Computed values

When AgMg4Sc in No. 123 is calculated with MACE-MPA-0 (machine-learned potential), the frequency of the lowest Γ-point optical mode (negative values denote imaginary frequencies) is 75.83 cm^-1.

We ran RPA@r2SCAN on CaPdAlSi2 in I-4m2 and found that its ΔE_f is -0.6 eV atom⁻¹.

When Ge7Si in No. 146 is calculated with DFT (PBEsol) (remark: metallic, and in good metals electrons carry most of the heat; the lattice part leaves out scattering by electrons, so may be too high), the frequency of the lowest Γ-point optical mode (negative values denote imaginary frequencies) is 75.45 cm^-1, the Tr(κ_L)/3 at 300 K is 4.338 W m⁻¹ K⁻¹, the lattice thermal conductivity κ_L along c at 300 K is 4.491 W m⁻¹ K⁻¹ and the Tr(κ_L)/3 at 300 K with zero isotopic mass variance is 4.484 W m⁻¹ K⁻¹.

We ran MACE-MPA-0 (machine-learned potential) on FeNb5 in No. 123 ((001) in-plane biaxial strain of +1.6%) (remark: without LO-TO splitting) and found that its top zone-centre optical mode is 223 cm^-1.

When Cu2GeMgTe4 in No. 121 is calculated with HISS, the directionally averaged hole effective mass (harmonic mean) is 0.241 m0.

We ran SG4 on Zn4Pt2InAl in P-6m2 and found that its mean atomic volume is 16 Å³/atom.

When Pt3Si3Ti2Zr in No. 156 is calculated with rSCAN, the theoretical band gap is 1.2 eV.

We ran r2SCAN+D3(BJ) on S4Se6Sn3Ti2 in No. 156 and found that its frequency of the lowest Γ-point optical mode (negative values denote imaginary frequencies) is 13.57 cm^-1.